Simulation summary

With DFT (r2SCAN), we obtain for Ba4OSeI4 [I222] a formation energy per atom of -2.26 eV per atom. With DFT (PBE), we obtain for NaReO4 [P-1] a formation energy per atom of -1.88 eV per atom. As measured, NaReO4 (I41/a) has a formation enthalpy of -1057.1 kJ/mol (298 K). Calculations on ScSeBr [P3m1] with r2SCAN+rVV10 yield a formation energy per atom of -1.93 eV per atom. With DFT (r2SCAN), we obtain for Be2Ga2Te4Se [C2] a formation energy per atom of -0.47 eV per atom.